Calculated properties

Crystal, Space group, System, Theory, Remark, Result
CdBe2Se2S, Cc, -, PBEsol+D3, doubtful: it includes the strain energy of another functional's geometry, alloy formation enthalpy from the Cc parent compounds CdBe2S3 and CdBe2Se3 3.768 meV/atom
MoNiTi4(110) surface, P4/mmm, 4.4 Å film, WC, -, work function φ 3.76 eV
Ge5Si2Sn5, P3m1, "Al substituting for Ge (Al_Ge) (site 1 of 5), 1 in 15", TM, doubtful: it includes the strain energy of another functional's geometry, ΔE_sub 0.53 eV
Ni7W6(10-11) surface, R-3m, 8.0 Å film, DFT (r2SCAN), -, work function φ 4.59 eV
half-Heusler GeNiTi(110) surface, F-43m, 5.9 Å film, DFT (r2SCAN), -, E_surf 2.41 J m-2
Mg3MnN3, P-3, "neutral Mg self-interstitial (Mg_i), 42-atom cell, from the pure elements", PET-OMat-S (machine-learned potential), -, defect formation energy 1.45 eV
ordered Mg0.4Cd0.6S0.6Te0.4, R3m, -, WC, doubtful: the gap is so narrow that the bands may be inverted, average electron effective mass 0.12 m_0
MoV, Fd-3m, "neutral Mo-site vacancy (v_Mo), 32-atom cell", OFR2, -, density of electronic states g(E) within roughly 0.4 eV on either side of the Fermi level 1.021 states/eV per atom
Mg2YPd4Al, R-3m, -, DFT (r2SCAN), -, density of electronic states g(E) within roughly 0.2 eV on either side of the Fermi level 0.385 states/eV per atom
Ag2BaIn2Mg, P-3m1, -, MS-PBEl, doubtful: it includes the strain energy of another functional's geometry, formation energy from the elements -0.35 eV atom⁻¹
Ag2SnTe3, Cc, "neutral Sn-site vacancy (V_Sn), 36-atom cell, from the pure elements", hybrid DFT (HSE06), doubtful: it includes the strain energy of another functional's geometry, defect formation energy 2.74 eV
HfTiMo2W2O18, I4mm, -, hybrid DFT (HSE06), "doubtful: the cells may be in different spin or electronic states, so their differences needn't come from the stated change", V/N 14.5 A^3/atom
In4Ga3As6Sb, R3m, "neutral Sb-on-In antisite (site 4 of 4), 42-atom cell", DFT (r2SCAN), -, mean outward displacement of first-shell atoms from the defect site 0.127 angstrom; maximum host-atom displacement 0.192 angstrom
In3Te2(11-20) surface, R-3m, 8.6 Å film, DFT (r2SCAN), -, density of electronic states g(E) within roughly 0.2 eV on either side of the Fermi level 0.364 states/eV per atom
CrPt12Ti3, P4/mmm, "neutral Pt-site vacancy (V_Pt) (site 3 of 5), 32-atom cell, from the pure elements", MS1, doubtful: it includes the strain energy of another functional's geometry, defect formation energy 2.48 eV
A15 triniobium aluminide, Pm-3n, "Pb substituting for Nb (Pb_Nb), 1 in 24", DFT (r2SCAN), -, ΔE_sub 0.48 eV
ordered MgHf0.25Zr0.75Ni2, I4/mmm, -, DFT (r2SCAN), -, density of electronic states g(E) within roughly 0.4 eV on either side of the Fermi level 0.714 states/eV per atom; alloy formation enthalpy from the P4/mmm parent compounds MgZrNi2 and MgHfNi2 0.546 meV/atom
Sb5ScY4(100) surface, I4/m, 19.1 Å film, BEEF-vdW, -, density of electronic states g(E) within roughly 0.2 eV on either side of the Fermi level 0.129 states/eV per atom
α-PdTi, -, "Co substituting for Pd (Co_Pd), 12.5% Co", r²SCAN+SOC, -, density of electronic states g(E) within roughly 0.4 eV on either side of the Fermi level 1.031 states/eV per atom
ordered In0.75Ga0.25P0.5Sb0.5(11-20) surface, R3m, 6.5 Å film, DFT (r2SCAN), -, EA 4.47 eV
Al5Cu4Ru, Cm, "neutral H at an interstitial site (H_i), 30-atom cell, from the pure elements", DFT (PBEsol), -, defect formation energy -0.10 eV
In6PAs5, R3, "O substituting for As (site 2 of 3), 1 in 20", r²SCAN+D3(BJ), -, theoretical largest energy gap near the Fermi level 0.255 eV; theoretical energy separation between the highest filled and lowest empty states 0.000 eV
Co2FePt, P4mm, -, DFT (PBEsol), -, cell length a 2.623 angstrom; lattice constant c 6.960 angstrom
F8Ge2Sn, C2/m, "atomically thin sheet, 2 layers", rVV10, -, cleaving energy 0.29 J m-2